DFT results

[rVV10] FLiO3Te [C2/m, monoclinic]: formation energy per atom = -1.40 eV atom⁻¹
[r2SCAN] AsKLiNa [R3m, rhombohedral]: formation energy per atom = -0.58 eV atom⁻¹
[LDA] CuNi3Si2 [P6/mmm, hexagonal]: formation energy per atom = -0.25 eV atom⁻¹
[PBEsol] NiO6P2 [C2/m, monoclinic]: formation energy per atom = -1.75 eV atom⁻¹
[PET-MAD-S 1.6 (machine-learned potential)] AlNb6Sb [Pm-3, cubic]: formation energy per atom = -0.30 eV atom⁻¹
[r2SCAN] Ba2AuCuAl6 [R-3m]: formation energy per atom = -0.29 eV atom⁻¹
[PET-OMAD-S (machine-learned potential)] Sb2Se6Sn3 [P-31m, trigonal]: formation energy per atom = -0.30 eV atom⁻¹
[SG4] GaPtSi [F-43m, cubic]: formation energy per atom = -0.56 eV atom⁻¹
[PET-OMat-S (machine-learned potential)] ordered Cu2CdSi0.5Ge0.5S4 [Pm, monoclinic]: formation energy per atom = -0.47 eV atom⁻¹
[LDA] Hf2O7Sc2 [C2/m, monoclinic] (remark: doubtful: it includes the strain energy of another functional's geometry): formation energy per atom = -3.70 eV atom⁻¹
[HSE06] FeGe4Pd2RuSr2 [C222, orthorhombic] (remark: doubtful: the cell isn't fully relaxed): formation energy per atom = -0.61 eV atom⁻¹
[r2SCAN] O4PbSi [P2/c, monoclinic]: formation energy per atom = -1.89 eV atom⁻¹
[LDA] Li2O4SbTl [I-42m, tetragonal] (remark: doubtful: it includes the strain energy of another functional's geometry): formation energy per atom = -1.68 eV atom⁻¹
[r2SCAN] C6NbTa4Ti [C2/m, monoclinic]: formation energy per atom = -0.82 eV atom⁻¹
[PET-MAD-S 1.6 (machine-learned potential)] BiKSSe [R3m, rhombohedral]: formation energy per atom = -0.95 eV atom⁻¹
[r2SCAN] LiBF4 [Cmcm]: formation energy per atom = -3.17 eV atom⁻¹; vs experimental value: LiBF4 (P3121): formation enthalpy = -1838.4 kJ/mol (298 K)
[rMS-RPBEl] Ba2Ag2SnAs [P-6m2] (remark: doubtful: it includes the strain energy of another functional's geometry): formation energy per atom = -0.67 eV atom⁻¹
[MACE-MPA-0 (machine-learned potential)] CuLiMgS4Sn [I-4, tetragonal]: formation energy per atom = -0.83 eV atom⁻¹
[SOGGA] C2SiTi [R3m, rhombohedral]: formation energy per atom = -0.05 eV atom⁻¹
[SCAN] ordered CdS0.2Te0.4Se0.4 [P1, triclinic] (remark: doubtful: it includes the strain energy of another functional's geometry): formation energy per atom = -0.62 eV atom⁻¹
[PBEsol] BrCl3K2Pd [Amm2, orthorhombic]: formation energy per atom = -1.40 eV atom⁻¹
[r2SCAN+rVV10] CuAl2-type AgIn2: formation energy per atom = -0.04 eV atom⁻¹
[r2SCAN] Hg4S3Se [I4/mmm]: formation energy per atom = -0.08 eV atom⁻¹
[optPBE-vdW] Ti2TaSn [Cmcm]: formation energy per atom = -0.25 eV atom⁻¹